Simulation summary

When a native Si interstitial (Si_i) in diamond cubic silicon (charge +2, atom: Si with 10 Si at 2.46 to 2.78 Å, part of the defect) is calculated with r2SCAN ΔSCF (remark: such values missed their lab check; one k-point can split like atoms by about 0.3 eV; the frozen core may make Si's shifts 10 to 20% too large), the core-level Si 2p binding-energy shift (relative to the perfect crystal) is 1.95 eV, the initial-state part of the Si 2p shift (relative to the perfect crystal) is 2.02 eV and the final-state (screening) part of the Si 2p shift (relative to the perfect crystal) is -0.07 eV. When a Si atom (bonded to 3 O at 1.61 to 1.63 Å and 1 Si at 2.33 Å; 3.1 Å from the defect's centre; 0.6 Å into the amorphous SiO2 from the interface) at a Si dangling bond (backed by three O) (charge 0; spin moment 1 μB; 2.6 Å into the amorphous SiO2 from the interface) in a stack of SiO2-covered Si(001) (model #2) is calculated with HSE06 ΔSCF (remark: atoms' shifts narrowly missed their lab check; one small model of the interface; the mean of any spin-split line; the frozen core made Si's shifts 12% too large in test molecules), the core-level Si 2p binding-energy shift (relative to the same atom without the defect) is 0.00 eV.